Computed values

Task: estimate the GFN1-xTB (tight binding) result for AlIn₂P₃ (space group I4̄m2, no. 119).
Answer: V/N 24.6 Å³/atom

Q: What does vdW-DF-cx give for SSeTi (space group P3m1, no. 156)?
A: The V/N is 19.7 Å³/atom.